{"formula": "PdSO4", "sg": "Im-3m", "xc": "r2SCAN", "density [g/cm³]": 2.73, "cohesive energy [eV/atom]": 4.05}
{"formula": "Na2ZrWN4", "sg": "I-4", "case": "gap: HSE06, wavelength: 589, thickness: 500", "xc": "r²SCAN with independent particles and HSE06's gap, where absorption reaches 1 per μm", "remark": "by direct transitions alone, 0.12 eV above the indirect gap", "photon energy at which absorption reaches 1 per μm [eV]": 3.80}
{"formula": "SrBeSi", "sg": "P6_3/mmc", "xc": "PBE", "volume [Å³/atom]": 21.5}
{"formula": "Pa2Rh6B", "sg": "P-3m1", "xc": "r2SCAN", "formation energy [eV/atom]": -0.87}
{"formula": "LiLu3O5", "sg": "Cmcm", "xc": "HSE06", "computed least direct gap [eV]": 4.91, "density [g/cm³]": 9.18, "energy above competing phases [meV/atom]": 126}
{"formula": "Ga3SeS2", "sg": "C2/m", "xc": "r2SCAN", "volume [Å³/atom]": 32.5}
{"formula": "SrBiF6", "sg": "C222", "xc": "r2SCAN", "net magnetic moment [μB/atom]": 0.00}
{"formula": "Zn3N2", "sg": "Pn-3m", "xc": "HSE06", "volume [Å³/atom]": 11.8}